DFT-r2SCAN gives the Sr2Pt2Sn(100) surface (No. 15) (thickness t = 9.8 Å) a calculated electronic band gap of 0.0 eV.